Calculated properties

A Si atom (bonded to 4 F, and to O of the surface) of intact adsorbed SiF4 on amorphous HfO2 bearing 6.7 fluorine atoms per square nanometer (coverage 0.84 per nm²) was studied in r2SCAN+rVV10 (remark: one small patch, and a learned potential made the glass; the surface is metastable, as it has a lower form; a bond of the surface opens), where its shortest bond length Si-F equals 1.58 Å, its longest bond length Si-F equals 1.76 Å, its bond length Si-O (to the surface) equals 1.64 Å and its height above the adsorbate-free surface's top heavy atom equals -1.3 Å.